Computed values

| Compound | Symmetry | System | Functional | Result |
|---|---|---|---|---|
| LaN<sub>2</sub> | I4/mmm, tetragonal | Va<sub>La</sub> (q = 0), La-rich environment, 24 atoms per supercell | DFT-r2SCAN | formation energy 5.02 eV |
| TaW<sub>2</sub>Mo<sub>8</sub> | C2/m, monoclinic | - | DFT-PBEsol | lowest zone-center optical phonon frequency (negative if imaginary) 133.1 cm⁻¹ |
| Bi3AsS3 | P21/m | (010) surface, 10.3 Å film | HISS | conduction band minimum below the vacuum level 4.53 eV |
| KCeSe<sub>4</sub> | P4/nbm, tetragonal | (100) surface plane, d<sub>slab</sub> = 6.3 Å | DFT-PBEsol | ⟨d<sub>NN</sub>⟩ 2.658 angstrom; extent of the slab's atomic coordinates along the surface normal 4.986 angstrom; shortest nearest-neighbor distance 2.430 angstrom |